Task: estimate the MACE-MPA-0 (machine-learned potential) result for O4SrY (space group Cm).
Answer: incompressibility 80 GPa

Task: estimate the PET-OMat-S (machine-learned potential) result for WNi6Sn (space group P4/mmm).
Answer: incompressibility 189 GPa

Task: estimate the MACE-MPA-0 (machine-learned potential) result for AlGa4Sb5 (space group Imm2).
Answer: incompressibility 50 GPa

Q: What does PBEsol give for PbFCl-type lanthanum fluoride selenide (space group P4/nmm)?
A: The incompressibility is 91 GPa.